r2SCAN predicts that the orthorhombic Si5CGe4 (100) surface (No. 44) (d_slab = 5.6 Å) has a work function of 4.8 eV.

PBE predicts that the ThCr2Si2-type BaPd2As2 (100) surface (d_slab = 4.5 Å) has a work function of 3.4 eV.